Simulation summary

A neutral Mo vacancy in A15 Mo<sub>3</sub>Ge in #223 (32-atom simulation cell) was studied in LDA, where its DOS near E<sub>F</sub> (about ±0.4 eV) equals 0.521 states/eV per atom.
rhombohedral CoPtPd<sub>4</sub>Ni<sub>2</sub> in #160 was studied in GGA-PBEsol, where its DOS near E<sub>F</sub> (about ±0.4 eV) equals 1.361 states/eV per atom, its spin polarization near E<sub>F</sub> equals -45.83 % and its largest local spin magnetic moment μ<sub>spin</sub> equals 1.996 μB.